the reaction Mo(PF3)6(g) + 6 N2O(g) → Mo(s) + 6 POF3(g) + 6 N2(g) by ωB97M-V with measured sublimation enthalpies (remark: this method missed its lab check) → 298 K reaction enthalpy -20.66 eV
otherwise clean Si0.75Ge0.25(001)-2×1, strained to the lattice of Si (−1.0%), reaction H* + H* → H2(g) (recombinative desorption) at neighbouring atoms of two dimers in one row (Ge-H and Ge-H), 2.36 nm² cell by HSE06-D3(BJ)//r2SCAN+rVV10 (remark: not checked against measurements; one random arrangement of the alloy) → ΔE_rxn (separated products) 0.96 eV, reaction energy ΔE before by-product desorption, products adsorbed 0.85 eV, ΔE_des of the gaseous product 0.11 eV
intermediate in the aqueous cleavage of the Si-O bond of Si(CH3)(OH)2-OSiH3 (a cluster model of a low-k organosilicate) by H3PO4, 3 further explicit waters, etchant at 1 mol/L, associative path; at this point: adduct by B3LYP-D4/C-PCM → length of the Si–O bond to the leaving group 1.735 angstrom
the reaction CH3C(O)CHC(O)CH2O* + O* → CH3C(O)CHC(O)CHO* + OH* on Cu(111) by RPBE//rev-vdW-DF2 → reaction barrier referenced to the separately adsorbed reactants 0.68 eV
homogeneous gas reaction in which HfCl4 and SiH2Cl2 swap ligands to yield HfHCl3 and SiHCl3 by ωB97X-D3(BJ) → singlet TS entropy with respect to the isolated reactants (step 2 of 2, 298 K, 1 bar) -174.2 J/(mol K), ΔE_ZPE (separated reactants → transition state of singlet step 2 of 2) 0.3 kJ/mol
amorphous InGaZnO4, In atom (neighbours O at 2.08, 2.18, 2.23, 2.28 and 2.33 Å; nearest metal Zn at 3.03 Å; 2.13 Å from the defect) with the most spin in its sphere at an O vacancy (charge +1; the missing O was bonded to 2 In and 2 Zn; nearest metals Zn at 1.9 Å, In at 2.1 Å, In at 2.4 Å, Ga at 3.0 Å and Zn at 3.4 Å) by HSE06 on r2SCAN geometries (remark: not checked against measurements; a learned potential made the glass; it may ionize in a larger cell; this method's Ga and In couplings were 30 to 70% too small in two measured radicals; the isotropic part lacks core polarization; this form is never the stable one in HSE06) → isotropic hyperfine interaction with the indium-115 nucleus 2066 MHz, ¹¹⁵In A-tensor principal value (smallest by absolute value) 1995 MHz, principal ¹¹⁵In hyperfine coupling constant of intermediate magnitude 1997 MHz, ¹¹⁵In hyperfine coupling tensor principal component (largest in magnitude) 2207 MHz
the gas-phase reaction SiMe3(NiPr2) → SiHMe3 + iPrN=CMe2 by PBE0-D3(BJ) (remark: not checked against measurements) → molar enthalpy of reaction, Δ_rH_m, at 298 K 116.2 kJ/mol, entropy change of the reaction at 298 K and 1 bar 191 J/(mol K)
the gas-phase reaction MgCp2(NH3) → MgCp2 + NH3 by ωB97M-V//PBE0-D3(BJ) (remark: not checked against measurements) → BDE at 298 K 35.9 kJ/mol, Gibbs free energy of reaction at 298 K and 1 bar 3 kJ/mol, Gibbs free energy of reaction at 500 K and 1 bar -20 kJ/mol, Gibbs free energy of reaction at 700 K and 1 bar -44 kJ/mol